Calculated properties

| Formula | Symmetry | Theory | Result |
|---|---|---|---|
| monoclinic MgCd4HgSe3S3 | Cm | r2SCAN | mass density 5.205 g/cc; mean nearest-neighbour (NN) spacing 2.553 angstrom; length of lattice vector a 15.61 angstrom; cell length b 4.237 angstrom; c-axis length 10.08 angstrom; lattice parameter β (conventional cell) 105.4 deg |
| monoclinic AlGa2B3N6 | Cm | PBEsol | mass density 4.644 g/cc; mean nearest-neighbour (NN) spacing 1.645 angstrom; length of lattice vector a 4.966 angstrom; cell length b 8.600 angstrom; c-axis length 5.017 angstrom; lattice parameter β (conventional cell) 109.3 deg |
| L10 PdAu | - | PBE | mass density 15.07 g/cc; mean nearest-neighbour (NN) spacing 2.867 angstrom; mean interatomic distance between palladium and its 12 nearest neighbouring atoms 2.870 angstrom; mean interatomic distance between gold and its 12 nearest neighbouring atoms 2.870 angstrom |
| tetragonal Ba2SrCaZr4O12 | I4/mmm | r2SCAN | mass density 5.496 g/cc; mean nearest-neighbour (NN) spacing 2.245 angstrom; length of lattice vector a 5.897 angstrom; c-axis length 16.67 angstrom; mean interatomic distance between strontium and its 12 nearest neighbouring atoms 2.919 angstrom; mean interatomic distance between calcium and its 12 nearest neighbouring atoms 2.911 angstrom |
| trigonal MgZn4CdO6 | P3m1 | PBE | mass density 5.265 g/cc; mean nearest-neighbour (NN) spacing 2.009 angstrom; length of lattice vector a 3.329 angstrom; c-axis length 16.24 angstrom; mean interatomic distance between zinc and its 4 nearest neighbouring atoms 2.013 angstrom; mean interatomic distance between cadmium and its 4 nearest neighbouring atoms 2.181 angstrom |
| triclinic AlIn5N2As3Sb | P1 | r2SCAN | mass density 5.784 g/cc; mean nearest-neighbour (NN) spacing 2.293 angstrom; length of lattice vector a 6.595 angstrom; cell length b 6.997 angstrom; c-axis length 7.006 angstrom; mean interatomic distance between nitrogen and its 4 nearest neighbouring atoms 2.215 angstrom |
| Fe7NiB4 | Amm2 | PBE | mass density 7.591 g/cc; mean nearest-neighbour (NN) spacing 2.119 angstrom; length of lattice vector a 4.227 angstrom; cell length b 7.124 angstrom; c-axis length 7.161 angstrom; mean interatomic distance between nickel and its 15 nearest neighbouring atoms 2.494 angstrom |
| monoclinic AlIn5P3As3 | Pm | PBEsol | mass density 4.926 g/cc; mean nearest-neighbour (NN) spacing 2.516 angstrom; length of lattice vector a 7.234 angstrom; cell length b 4.182 angstrom; c-axis length 10.24 angstrom; lattice parameter β (conventional cell) 90.06 deg |